Simulation summary

orthorhombic K24Ir8O33 [Fmm2]
functional: r²SCAN
compression modulus: 40 GPa

ZrNbGa4 [Pmmm]
functional: r²SCAN
compression modulus: 123 GPa